First-principles data

compound; system; method; remark; result
an O vacancy in amorphous In-Zn oxide (In:Zn = 5:1); 174-atom sample no. 3; HISS + transition-state theory with r2SCAN prefactors; "a learned potential made the glass; not checked against measurements; corrected for the glass's own relaxation"; log D_0 (base 10, D_0 in cm²/s) from the Arrhenius relation D = D_0 exp(-E_a/kT), q = +2, 100 to 400 °C -0.5
amorphous indium zinc oxide (In:Zn = 1:5 in atomic ratio) with interstitial hydrogen; 150-atom sample no. 1; HSE06 (relaxed in HSE06) + transition-state theory with r2SCAN prefactors; "a learned potential made the glass; the activation energy is too high, to judge by measurements"; log D_0 (base 10, D_0 in cm²/s) from the Arrhenius relation D = D_0 exp(-E_a/kT), q = +1, 100 to 400 °C -0.7
interstitial H in amorphous In-Ga-Zn-O with an In:Ga:Zn atomic ratio of 1:2:1; 171-atom sample no. 1; r2SCAN + transition-state theory; "a learned potential made the glass; the activation energy is too high, to judge by measurements"; log D_0 (base 10, D_0 in cm²/s) from the Arrhenius relation D = D_0 exp(-E_a/kT), q = +1, 100 to 400 °C -1.1